Simulation summary

monoclinic SbAsTe₃ in C2/m
functional: r2SCAN+rVV10
per-atom electron population of the occupied As(4p) states: 3.1
occupied As 4p band center relative to the valence band maximum: -3.89 eV
per-atom electron population of the occupied Te(5s) states: 1.9
occupied Te 5s band center relative to the valence band maximum: -11.18 eV
per-atom electron population of the occupied Te(5p) states: 4.2
occupied Te 5p band center relative to the valence band maximum: -2.78 eV

Sr2Be2SnO6 in R-3m
functional: r2SCAN
per-atom electron population of the occupied Sn(5s) states: 0.6
occupied Sn 5s band center relative to the valence band maximum: -6.75 eV
per-atom electron population of the occupied Sn(5p) states: 1.0
occupied Sn 5p band center relative to the valence band maximum: -4.16 eV
per-atom electron population of the occupied O(2p) states: 5.2
occupied O 2p band center relative to the valence band maximum: -2.20 eV

tetragonal LaY₂Pd₂ in P4/mbm
functional: r2SCAN
per-atom electron population of the occupied Pd(4d) states: 9.3
barycentre of the filled part of the Pd 4d band referenced to the Fermi energy: -3.48 eV

orthorhombic Mg₂TiRh₂ in Cmmm
functional: r2SCAN
per-atom electron population of the occupied Ti(3d) states: 2.8
barycentre of the filled part of the Ti 3d band referenced to the Fermi energy: -2.86 eV
per-atom electron population of the occupied Rh(4d) states: 8.6
barycentre of the filled part of the Rh 4d band referenced to the Fermi energy: -2.96 eV

orthorhombic Sc₆Ru₅Sb in Immm
functional: r2SCAN
per-atom electron population of the occupied Sc(3d) states: 1.8
barycentre of the filled part of the Sc 3d band referenced to the Fermi energy: -2.09 eV
per-atom electron population of the occupied Ru(4d) states: 7.5
barycentre of the filled part of the Ru 4d band referenced to the Fermi energy: -1.96 eV
per-atom electron population of the occupied Sb(5s) states: 1.5
barycentre of the filled part of the Sb 5s band referenced to the Fermi energy: -10.60 eV

orthorhombic La₅Co₅Ga in Cmcm
functional: r2SCAN
per-atom electron population of the occupied Ga(4s) states: 1.2
barycentre of the filled part of the Ga 4s band referenced to the Fermi energy: -6.69 eV
per-atom electron population of the occupied Ga(4p) states: 2.3
barycentre of the filled part of the Ga 4p band referenced to the Fermi energy: -2.34 eV

orthorhombic CaLa₃O₄Se₃ in Amm2
functional: r2SCAN
per-atom electron population of the occupied Se(4p) states: 4.4
barycentre of the filled part of the Se 4p band referenced to the Fermi energy: -2.09 eV

cubic Ta₃RhAl₂C in Fd3̄m
functional: r2SCAN
per-atom electron population of the occupied C(2p) states: 3.3
barycentre of the filled part of the C 2p band referenced to the Fermi energy: -4.85 eV

C22H18CuEr2N2O18 in P-1
functional: r2SCAN+rVV10
per-atom electron population of the occupied N(2p) states: 3.4
occupied N 2p band center relative to the valence band maximum: -5.16 eV
per-atom electron population of the occupied H(1s) states: 0.6
occupied H 1s band center relative to the valence band maximum: -5.81 eV
per-atom electron population of the occupied Er(5d) states: 1.1
occupied Er 5d band center relative to the valence band maximum: -4.69 eV

monoclinic BaW₂O₄(PO₄)₂ in P2₁/c
functional: r2SCAN
per-atom electron population of the occupied Ba(5p) states: 5.9
occupied Ba 5p band center relative to the valence band maximum: -9.72 eV
per-atom electron population of the occupied W(5d) states: 3.1
occupied W 5d band center relative to the valence band maximum: -3.67 eV
per-atom electron population of the occupied P(3p) states: 1.0
occupied P 3p band center relative to the valence band maximum: -5.14 eV

tetragonal CaPaV₂O₈ in I4̄m2
functional: r2SCAN
per-atom electron population of the occupied O(2p) states: 4.8
barycentre of the filled part of the O 2p band referenced to the Fermi energy: -5.12 eV

monoclinic La₆Sb₃AsS₂ in C2/m
functional: r2SCAN+rVV10
per-atom electron population of the occupied La(5d) states: 2.0
per-atom electron population of the occupied La(4f) states: 0.2
barycentre of the filled part of the La 4f band referenced to the Fermi energy: -2.02 eV
per-atom electron population of the occupied Sb(5s) states: 1.5
barycentre of the filled part of the Sb 5s band referenced to the Fermi energy: -9.02 eV
per-atom electron population of the occupied Sb(5p) states: 3.7

ZnSnF4 in P1
functional: r2SCAN
per-atom electron population of the occupied F(2p) states: 5.7
occupied F 2p band center relative to the valence band maximum: -4.05 eV

MgAlO(AsO4) in C2/c
functional: r2SCAN
per-atom electron population of the occupied O(2p) states: 5.1
occupied O 2p band center relative to the valence band maximum: -3.30 eV

C22H16CuN10O6 in P-1
functional: r2SCAN+rVV10
per-atom electron population of the occupied N(2p) states: 2.8
occupied N 2p band center relative to the valence band maximum: -5.68 eV
per-atom electron population of the occupied H(1s) states: 0.7
occupied H 1s band center relative to the valence band maximum: -6.26 eV

hexagonal Rh₂Te in P6̄2m
functional: r2SCAN
per-atom electron population of the occupied Rh(4d) states: 8.5
barycentre of the filled part of the Rh 4d band referenced to the Fermi energy: -2.22 eV
per-atom electron population of the occupied Te(5s) states: 1.6
barycentre of the filled part of the Te 5s band referenced to the Fermi energy: -13.21 eV
per-atom electron population of the occupied Te(5p) states: 3.8
barycentre of the filled part of the Te 5p band referenced to the Fermi energy: -5.56 eV

Ti3FeRh2Al3 in P-62m
functional: r2SCAN
per-atom electron population of the occupied Al(3p) states: 2.4
barycentre of the filled part of the Al 3p band referenced to the Fermi energy: -3.44 eV

popovite (Cu₅O₂(AsO₄)₂)
functional: r2SCAN
per-atom electron population of the occupied O(2p) states: 5.1
occupied O 2p band center relative to the valence band maximum: -4.21 eV

orthorhombic Sc₂Mg₃Zn₂ in Cmmm
functional: r2SCAN
per-atom electron population of the occupied Sc(3d) states: 2.2
barycentre of the filled part of the Sc 3d band referenced to the Fermi energy: -1.30 eV
per-atom electron population of the occupied Zn(3d) states: 9.9
barycentre of the filled part of the Zn 3d band referenced to the Fermi energy: -7.29 eV

tetragonal Ni₂RuIr in I4̄m2
functional: r2SCAN
per-atom electron population of the occupied Ni(3d) states: 8.8
barycentre of the filled part of the Ni 3d band referenced to the Fermi energy: -2.09 eV
per-atom electron population of the occupied Ru(4d) states: 7.3
barycentre of the filled part of the Ru 4d band referenced to the Fermi energy: -3.32 eV
per-atom electron population of the occupied Ir(5d) states: 7.9
barycentre of the filled part of the Ir 5d band referenced to the Fermi energy: -3.90 eV

cubic WCo₇ in Fm3̄m
functional: r2SCAN
per-atom electron population of the occupied W(5d) states: 5.0
barycentre of the filled part of the W 5d band referenced to the Fermi energy: -4.08 eV
per-atom electron population of the occupied Co(3d) states: 7.8
barycentre of the filled part of the Co 3d band referenced to the Fermi energy: -2.64 eV

tetragonal NH₄Te₂ in I4̄2m
functional: r2SCAN+rVV10
per-atom electron population of the occupied Te(5p) states: 4.3
barycentre of the filled part of the Te 5p band referenced to the Fermi energy: -2.57 eV

orthorhombic ScHfCu₂Al₄ in Amm2
functional: r2SCAN
per-atom electron population of the occupied Al(3p) states: 2.5
barycentre of the filled part of the Al 3p band referenced to the Fermi energy: -3.55 eV

ZrIr3Si2 in C2/m
functional: r2SCAN
per-atom electron population of the occupied Zr(4d) states: 2.9
barycentre of the filled part of the Zr 4d band referenced to the Fermi energy: -2.74 eV
per-atom electron population of the occupied Ir(5d) states: 8.1
barycentre of the filled part of the Ir 5d band referenced to the Fermi energy: -3.49 eV
per-atom electron population of the occupied Si(3p) states: 2.8
barycentre of the filled part of the Si 3p band referenced to the Fermi energy: -4.71 eV

Na5AgP2 in P63/mmc
functional: r2SCAN
per-atom electron population of the occupied Ag(4d) states: 9.8
occupied Ag 4d band center relative to the valence band maximum: -4.73 eV
per-atom electron population of the occupied P(3p) states: 4.6
occupied P 3p band center relative to the valence band maximum: -1.33 eV

trigonal Hf₃AuCN in P3̄m1
functional: r2SCAN
per-atom electron population of the occupied Hf(5d) states: 2.7
barycentre of the filled part of the Hf 5d band referenced to the Fermi energy: -3.45 eV
per-atom electron population of the occupied Au(5d) states: 9.5
barycentre of the filled part of the Au 5d band referenced to the Fermi energy: -4.94 eV
per-atom electron population of the occupied C(2p) states: 3.4
barycentre of the filled part of the C 2p band referenced to the Fermi energy: -3.32 eV

monoclinic RhTi₂Te₄ in C2/m
functional: r2SCAN
per-atom electron population of the occupied Te(5p) states: 4.3
barycentre of the filled part of the Te 5p band referenced to the Fermi energy: -3.60 eV

monoclinic RbUOSe₂ in P2₁/m
functional: r2SCAN+rVV10
per-atom electron population of the occupied Rb(4p) states: 6.0
occupied Rb 4p band center relative to the valence band maximum: -10.13 eV
per-atom electron population of the occupied U(6d) states: 2.1
occupied U 6d band center relative to the valence band maximum: -3.07 eV
per-atom electron population of the occupied U(5f) states: 2.7
occupied U 5f band center relative to the valence band maximum: -1.25 eV

trigonal Pt₂AuTe₃ in P3̄m1
functional: r2SCAN
per-atom electron population of the occupied Pt(5d) states: 9.0
barycentre of the filled part of the Pt 5d band referenced to the Fermi energy: -3.30 eV
per-atom electron population of the occupied Au(5d) states: 9.7
barycentre of the filled part of the Au 5d band referenced to the Fermi energy: -3.44 eV
per-atom electron population of the occupied Te(5s) states: 1.9
barycentre of the filled part of the Te 5s band referenced to the Fermi energy: -11.53 eV

monoclinic LiTl₃Te₂S₆ in C2/m
functional: r2SCAN
per-atom electron population of the occupied S(3p) states: 4.6
occupied S 3p band center relative to the valence band maximum: -2.67 eV

hexagonal ScIr₃B₄ in P6₃/m
functional: r2SCAN
per-atom electron population of the occupied Sc(3d) states: 1.9
barycentre of the filled part of the Sc 3d band referenced to the Fermi energy: -3.73 eV
per-atom electron population of the occupied Ir(5d) states: 7.8
barycentre of the filled part of the Ir 5d band referenced to the Fermi energy: -4.19 eV
per-atom electron population of the occupied B(2p) states: 2.5
barycentre of the filled part of the B 2p band referenced to the Fermi energy: -5.43 eV

monoclinic ordered Sr₀.₅Ca₀.₅YS₂ in P2/m
functional: r2SCAN
per-atom electron population of the occupied Y(4d) states: 2.1
per-atom electron population of the occupied S(3p) states: 5.0
barycentre of the filled part of the S 3p band referenced to the Fermi energy: -5.03 eV